DFT results

A Nb_Hf center in ferroelectric orthorhombic HfO₂ was studied in r2SCAN (remark: this charge state isn't settled), where its distance from the Nb atom to its nearest neighbour, O (charge -3) equals 2.15 Å and its displacement of the Nb atom from the lattice site (charge -3) equals 0.52 Å. Within r2SCAN+rVV10, a Nb_Sn center in alpha-SnO is found to have a distance from the Nb atom to its nearest neighbour, O (charge +2) of 1.97 Å and a displacement of the Nb atom from the lattice site (charge +2) of 0.28 Å. A Nb_Al center in α-Al₂O₃ in #167 was studied in r2SCAN, where its distance from the Nb atom to its nearest neighbour, O (charge +1) equals 1.90 Å, its displacement of the Nb atom from the lattice site (charge +1) equals 0.10 Å, its distance from the Nb atom to its nearest neighbour, O (charge 0) equals 2.04 Å, its displacement of the Nb atom from the lattice site (charge 0) equals 0.10 Å, its distance from the Nb atom to its nearest neighbour, O (charge -1) equals 2.11 Å and its displacement of the Nb atom from the lattice site (charge -1) equals 0.04 Å. Within r2SCAN, a Nb_Ga center in alpha-Ga₂O₃ in #167 is found to have a distance from the Nb atom to its nearest neighbour, O (charge +2) of 1.90 Å and a displacement of the Nb atom from the lattice site (charge +2) of 0.00 Å. Within r2SCAN, a Nb_W center in monoclinic WO₃ in #14 (remark: this charge state isn't settled) is found to have a distance from the Nb atom to its nearest neighbour, O (charge +2) of 1.83 Å, a displacement of the Nb atom from the lattice site (charge +2) of 0.50 Å, a distance from the Nb atom to its nearest neighbour, O (charge -1) of 1.81 Å and a displacement of the Nb atom from the lattice site (charge -1) of 0.05 Å. A Nb_In center in rhombohedral ZnInGaO₄ in #160 was studied in r2SCAN, where its distance from the Nb atom to its nearest neighbour, O (charge +2) equals 1.98 Å, its displacement of the Nb atom from the lattice site (charge +2) equals 0.10 Å, its distance from the Nb atom to its nearest neighbour, O (charge +1) equals 2.05 Å and its displacement of the Nb atom from the lattice site (charge +1) equals 0.05 Å.